Calculated properties

[ωB97X-D3(BJ)] gaseous Ru(vtms)(CO)3, name: tricarbonyl(vinyltrimethylsilane)ruthenium: Ru partial atomic charge (Hirshfeld) = 0.29 e, Hirshfeld charge on the vinyltrimethylsilane ligand = -0.15 e, lowest Hirshfeld charge on any carbonyl ligand = -0.06 e, most positive Hirshfeld charge on a single CO ligand = -0.02 e